At the r2SCAN+rVV10 level, the (11-20) facet of rhombohedral lead hafnate (PbHfO3) (R3c, no. 161) shows a surface energy of 1.61 J/m2.
According to r2SCAN, a (120)-oriented orthorhombic Ba2MoO5 surface (Pna2_1, no. 33) (remark: perhaps lowered by a distortion) has a surface energy of 0.59 J/m2.
At the r2SCAN level, a (0001)-oriented trigonal Pt2Cu surface (P-3m1, no. 164) shows a surface energy of 1.11 J/m2.
At the r2SCAN+rVV10 level, the (011) surface of NbO(PO4) (P212121) (remark: perhaps lowered by a distortion) shows a surface energy of 1.02 J/m2.